Compound & Case & Method & Remark & Initial-state contribution to the O 1s binding energy shift from the average over O atoms in the defect-free film [eV] & O 1s binding energy shift without final-state effects, relative to the same atom in the absence of the defect [eV] \\
\hline
amorphous InGaZnO4 generated with a cooling rate of 3 K/ps & O atom (bonded to 1 In, 1 Ga and 1 Zn; 3.91 Å from the defect) (the higher in shift of 2 such) at an O vacancy (charge +2; the missing O was bonded to 2 In and 1 Zn; nearest metals In at 2.2 Å, Zn at 2.5 Å, Ga at 2.9 Å, In at 3.4 Å and Zn at 3.5 Å) & r2SCAN & not checked against measurements; a learned potential made the glass; without the cell's charged background, about 0.2 eV higher per unit of positive charge; with the core hole its sign may differ & -0.17 & -0.07 \\